DFT results

Within PET-OMAD-S (machine-learned potential), In4SbSe3 [I4/mmm] (+0.5% biaxial strain in the (001) plane) is found to have a strain energy per atom of 0.442 meV/atom and a mean in-plane stress σ$_{∥}$ (positive = tensile) of 0.558 GPa.